Simulation summary

r2SCAN meta-GGA gives BeHgS<sub>2</sub> (Pna2<sub>1</sub>) a 5d orbital population per Hg atom (occupied states) of 10, an occupied Hg 5d band centre relative to the VBM of -6.20 eV, a 3p orbital population per S atom (occupied states) of 4.7 and an occupied S 3p band centre relative to the VBM of -2.57 eV. r2SCAN meta-GGA gives Ag<sub>3</sub>Cl<sub>2</sub>F (I4/mmm) an average electron effective mass of 0.35 m0. r²SCAN+rVV10 gives Na3Ca3GaSb4 (P63mc) a calculated direct gap E<sub>g</sub>^dir of 0.35 eV and a calculated band gap including spin-orbit coupling of 0.25 eV. r2SCAN meta-GGA gives Sc2Zn16Ga (R3m) a Re ε<sub>r</sub> at 633 nm wavelength of 3.0 and an imaginary part of the dielectric function at 633 nm of 30. r2SCAN meta-GGA predicts that Ac2CrO6 (C2/c) has an average electron effective mass of 10.00 m0. r²SCAN shifted to the HSE06 gap predicts that K<sub>2</sub>O<sub>6</sub>Pd<sub>2</sub>Zn (C2/m) has a n(589 nm, E ⊥ ab) of 2.14, a refractive index at 589 nm for light polarized along a of 2.56 and a refractive index for 589 nm light polarised parallel to the b-axis of 2.56. r2SCAN meta-GGA predicts that Hf<sub>2</sub>InNi<sub>2</sub>Sb (I-42d) has a bulk modulus of 136 GPa. r²SCAN+U gives Ba<sub>3</sub>Fe<sub>3</sub>O<sub>14</sub>Si<sub>2</sub>Ta (P321) a total magnetic moment per atom of 0.22 Bohr magnetons per atom. r2SCAN meta-GGA gives InS<sub>6</sub>Ta<sub>3</sub> (P6<sub>3</sub>/mcm) a nearest-neighbour Ta–S distance of 2.47 Å and a nearest-neighbour In–S distance of 3.09 Å. r2SCAN meta-GGA predicts that As<sub>4</sub>Cu<sub>2</sub>SiSn (I-4) has a density of states at the Fermi level with spin-orbit coupling of 0.49 per eV per atom. r2SCAN meta-GGA gives Pt<sub>2</sub>Rh (I4/mmm) a total magnetic moment per atom of 0.67 Bohr magnetons per atom. r2SCAN meta-GGA gives AgBr<sub>6</sub>Na<sub>2</sub>Rh (R3) a r2SCAN band gap before spin-orbit correction of 1.38 eV. r²SCAN + spin-orbit coupling predicts that C<sub>6</sub>H<sub>10</sub>O<sub>6</sub> (C2) has a spin splitting of the valence band of 0.00 meV and a conduction-band spin splitting of 1 meV. r²SCAN+U gives MnO<sub>8</sub>Sn<sub>2</sub>Te (Cmmm) an average QTAIM atomic volume of Mn of 9.6 Å^3, an average QTAIM atomic volume of Sn of 10.2 Å^3, an average QTAIM atomic volume of Te of 8.6 Å^3 and an average QTAIM atomic volume of O of 13.1 Å^3. r²SCAN shifted to the HSE06 gap gives BaGe<sub>7</sub>Lu<sub>6</sub>O<sub>24</sub> (P2<sub>1</sub>/m) a static refractive index n(0) of 1.79, an electronic contribution to the dielectric constant of 3.20, a refractive index n (λ = 589 nm) of 1.81, a Δn(λ → ∞) of 0.019, a Δn(589 nm) of 0.020 and a constringence of 54. r²SCAN+rVV10 gives Hg·NH3 (Aem2) a lightness in the CIE L*a*b* color space of 68, a CIELAB a* of 1, a b* (CIELAB color) of -13 and a CIELAB chroma C* of 13. r²SCAN+rVV10 predicts that C7H8N2O2 (P-1) has an energy above the hull (EAH) of 284 meV atom⁻¹, an E<sub>coh</sub> of 4.80 eV atom⁻¹ and a density of 1.46 g cm⁻³. r2SCAN meta-GGA gives Ni2Rh4IrPt2 (C2/m) a resistivity–mean free path product along the worst axis of 9.00 ×10⁻¹⁶ Ω m² and a current spin polarisation P of -21 %. r2SCAN meta-GGA predicts that the 121Sb Mössbauer spectrum of FeCuSb4 (P2/m) has a mean isomer shift δ with respect to InSb of -1.15 mm/s. HSE06 hybrid DFT gives NpSSe<sub>2</sub> (P2<sub>1</sub>/m) a calculated bandgap energy of 1.33 eV. r²SCAN+U predicts that FeO<sub>8</sub>SnSr<sub>4</sub> (P4/mmm) has a cell volume per atom of 14.1 Å^3/atom. r2SCAN meta-GGA gives CuGaZn<sub>2</sub> (Pmmn) an average QTAIM atomic volume of Cu of 13.6 Å^3, an average QTAIM atomic volume of Zn of 13.4 Å^3 and an average QTAIM atomic volume of Ga of 15.5 Å^3. r²SCAN+rVV10 gives ordered Ba<sub>0.75</sub>Sr<sub>0.25</sub>S (P4/mmm) an elastic constant C<sub>11</sub> of 83.1 GPa, an elastic constant C<sub>12</sub> of 43.4 GPa, an elastic constant C<sub>13</sub> of 17.3 GPa, an elastic constant C<sub>33</sub> of 110 GPa, an elastic constant C<sub>44</sub> of 20.0 GPa and an elastic constant C<sub>66</sub> of 45.9 GPa. r2SCAN meta-GGA predicts that F<sub>6</sub>SnTl<sub>2</sub> (P-3m1) has a shear modulus of 11.7 GPa, a tensile modulus of 31.3 GPa, a Poisson's ratio of 0.34, a density of 7.02 g cm⁻³, a hydrostatic bulk modulus of 32.7 GPa and a universal anisotropy of 0.23. r²SCAN+rVV10 predicts that Bi<sub>3</sub>Te<sub>4</sub> (R-3m) has an electronic DOS at the Fermi energy of 0.47 per eV per atom. r2SCAN meta-GGA predicts that PtSi<sub>3</sub>Sr<sub>2</sub> (P6/mmm) has a σ<sub>abs</sub>/V for a small spherical nanoparticle in water at λ = 400–700 nm of 13 μm²/μm³ and a σ<sub>abs</sub>/V for a small spherical nanoparticle in water at λ = 700–1350 nm of 8.0 μm²/μm³. r²SCAN+rVV10 predicts that Ba<sub>2</sub>Ce<sub>3</sub>S<sub>8</sub> (C2/m) has an average Bader charge of Ba of 1.54 e, an average Bader charge of Ce of 1.97 e and an average Bader charge of S of -1.12 e. r²SCAN+rVV10 gives AgSeO3 (P21/m) a site-resolved magnetic moment (Ag) of 0.22 μ_B. r2SCAN meta-GGA gives Fe<sub>6</sub>In<sub>6</sub>Sc (Immm) a total magnetic moment per atom of 1.14 Bohr magnetons per atom. r²SCAN+rVV10 shifted to the HSE06 gap predicts that C23H13Cl2NO (P-1) has a calculated absorption onset relative to the band gap of 0.00 eV, an absorption threshold for vertical transitions at α = 10 μm⁻¹ of 2.25 eV, a direct contribution to the absorption coefficient at 589 nm of 0.00 per μm and an ideal solar conversion efficiency of a 0.5 micron thick PV cell without phonon-assisted absorption of 16.7 %. r2SCAN meta-GGA gives Ba<sub>3</sub>Ga<sub>2</sub>Pt (C2/c) an average Bader charge of Ba of 1.10 e, an average Bader charge of Pt of -1.64 e and an average Bader charge of Ga of -0.83 e. r²SCAN+rVV10 gives InSe<sub>3</sub>Sn (P-31m) a B/G of 2.51, a v<sub>l</sub> of 2.86 km/s, a transverse sound velocity of 1.46 km/s, a v<sub>m</sub> of 1.64 km/s, a Debye temperature θ<sub>D</sub> of 161 K and a theoretical minimum κ<sub>L</sub> of 0.35 W m-1 K-1.